Computed values

At the r2SCAN meta-GGA level, the (100) surface of TiWCu (P4/nmm) (6.3 Å film) shows an average nearest-neighbour interatomic distance of 2.539 Å, a slab thickness between the outermost nuclei of 4.653 Å and a shortest interatomic distance of 2.485 Å. According to DFT (PBEsol), nickel-site zinc in MnFeNi2 (#123) (substituted fraction x = 1/16) has a unit-cell parameter a of 3.490 Å, a c lattice constant of 3.577 Å, a mean distance between the dopant and its 12 nearest neighbours of 2.520 Å and a relative change in volume per atom of 0.737 %. According to r2SCAN+rVV10, neutral antisite copper on the tin sublattice in Pd2CuSn (#123) (32-atom host supercell) (remark: doubtful: the average over energy may be far from the value at the Fermi level itself, and can even change the other way) has a density of electronic states g(E) within roughly 0.4 eV on either side of the Fermi level of 0.320 states/eV per atom. According to HSE06 hybrid DFT, a neutral tin vacancy defect (next to 4 Ge) in SnGe4Si (#6) (24-atom host supercell) has a density of electronic states g(E) within roughly 0.4 eV on either side of the Fermi level of 0.119 states/eV per atom. At the PET-OMat-S (machine-learned potential) level, La6AgGa (#139) shows an atomic volume of 32.1 Å³ per atom. At the PET-OMat-S (machine-learned potential) level, a neutral molybdenum vacancy defect in V6MoAl (#200) (32-atom supercell, referenced to the pure elements) shows an E_f of 2.38 eV. According to MEAM (force field), Mn2Fe2Co3 (#44) (remark: without LO-TO splitting) has a highest phonon wavenumber at q = 0 (without LO–TO splitting) of 261 cm-1. At the DFT (PBEsol) level, IrNi3Si2 (#26) shows a density of electronic states g(E) within roughly 0.4 eV on either side of the Fermi level of 0.324 states/eV per atom. According to DFT (PBEsol), P substituting for O in scheelite-type CaMoO4 (I41/a) (1 in 16) has a net spin magnetization integrated over the cell of 1 Bohr magnetons and a maximum site-projected spin moment of 0.309 Bohr magnetons. According to DFT (PBEsol), PrAu2Si2 (#139) (remark: doubtful) has a density of electronic states g(E) within roughly 0.2 eV on either side of the Fermi level of 1.763 states/eV per atom. At the HSE06 hybrid DFT level, a slab cut parallel to the (001) plane of YMnGe (with a thickness of about 14 Å, orientation given in the ordered crystal's own axes) (remark: doubtful) shows a work function Φ of 2.77 eV. According to OFR2, a neutral titanium vacancy defect in Ti2TaAl9 (#69) (36-atom supercell, referenced to the pure elements) (remark: doubtful: it includes the strain energy of another functional's geometry) has an E_f of 2.37 eV. At the DFT (PBEsol) level, a (100) film of PtSi (about 8 Å thick) shows a calculated band-gap energy of 0.00 eV. At the r2SCAN meta-GGA level, AgCu (#11) shows a ΔE_f of 0.09 eV per atom. At the r2SCAN+SOC level, In substituting for Pt in Pt2CuAl (P4/mmm) (1 in 16) (remark: doubtful: it includes the strain energy of another functional's geometry) shows a substitution energy E_sub of 1.66 eV. According to DFT (PBEsol), a (11-20)-oriented surface of SrCuBi (#194) (4.6 Å thin film) has a surface energy γ of 0.72 J/m2. At the DFT-LDA level, indium-site hafnium (site 2 of 2) in In2Al2BAs5 (#160) (substituted fraction x = 1/8) (remark: doubtful: it includes the strain energy of another functional's geometry) shows a substitution energy E_sub of 0.23 eV. At the rVV10 level, a free-standing 2D crystal of Nb3TeCl7 (#164) (1L) (remark: doubtful) shows an ionization energy of 5.56 eV. At the OFR2 level, a neutral H interstitial in RbBeF3 (P212121) (40-atom cell) (remark: doubtful: differences from other cells or methods may come from unequal k-meshes, smearings or other settings) shows a maximum site-projected spin moment of 0.376 Bohr magnetons. At the r2SCAN meta-GGA level, calcium-site zirconium in Ca2MnNi3As4 (#21) (substituted fraction x = 1/6) shows a density of electronic states g(E) within roughly 0.4 eV on either side of the Fermi level of 0.378 states/eV per atom, a spin polarization around the Fermi energy of 3.75 %, a net spin magnetization integrated over the cell of 11.7 Bohr magnetons and a maximum site-projected spin moment of 3.891 Bohr magnetons. At the TASK level, ordered Mg0.4Hg0.6S0.2Se0.8 (#8) shows a strong optical absorption onset E_onset at 10 μm⁻¹ of 2.340 eV, a reflectance R at λ = 589 nm of 20.72 %, a n at 589 nm of 2.616, an extinction coefficient k at 589 nm of 0.350, a n at 193 nm of 2.162 and an extinction coefficient k at 193 nm of 0.393. According to SevenNet-0 (machine-learned potential), a neutral magnesium vacancy defect (site 3 of 3) in Mg5CuZn4 (#123) (40-atom supercell, referenced to the pure elements) has an E_f of 0.54 eV. According to MACE-MPA-0 (machine-learned potential), W7Co6 (#166) has a ΔE_f of -0.04 eV per atom. At the rVV10 level, antimony-site lead in SbAsTe3 (#12) (substituted fraction x = 1/6) shows a density of electronic states g(E) within roughly 0.4 eV on either side of the Fermi level of 0.341 states/eV per atom.